Calculated properties

Crystal; Space group; Case; Method; Remark; Result
rhombohedral LiGaMn₂O₆; R3; N_O (site 1 of 2), 8.33% N; LAK; doubtful; "cell spin magnetic moment 11 Bohr magnetons; largest atomic spin magnetic moment 2.901 Bohr magnetons"
triclinic SnBGe₁₀; P1; far pair; PET-OMAD-S (machine-learned potential); -; pairwise interaction energy ΔE_int (positive = repulsive) 0.129 eV